Computed values

## Ba2HgPSb (P21/m, #11)
r2SCAN results
hole mass (harmonic mean over directions): 0.156 m_e

## K4Ba4Hg4BiSb3 (P-43m)
r2SCAN+D3(BJ) results
hole mass (harmonic mean over directions): 0.328 m_e

## KLiCrO4 (I-4)
PBEsol results
remark: doubtful
hole mass (harmonic mean over directions): 5.582 m_e

## HfZr2S3Se3 (R3, #146), ultrathin sheet, layer count 3
rVV10 results
hole mass (harmonic mean over directions): 0.224 m_e

## CoTeBr (C2/m, #12)
rVV10 results
hole mass (harmonic mean over directions): 1.318 m_e
shear modulus (Hill average): 18.48 GPa
Young's modulus (Hill average): 47.47 GPa
Poisson's ratio (Hill average): 0.284

## KLiBr2 (Cmcm, #63)
mBEEF results
hole mass (harmonic mean over directions): 1.467 m_e

## In3GaTeSe3 (Pm), sheet, 1 layer
MVS results
remark: doubtful
hole mass (harmonic mean over directions): 5.491 m_e

## YScIn2N4 (P4mm, #99)
PBEsol results
remark: doubtful
hole mass (harmonic mean over directions): 0.761 m_e